Simulation summary

WC run on TiCo in Pm-3m finished: density of states within about 0.2 eV of the Fermi energy = 1.087 states/eV per atom, average Fermi velocity = 3.295 10⁵ m/s, spin polarization ratio near the Fermi energy = 13.19 %, max. atomic spin moment m_s = 0.720 Bohr magnetons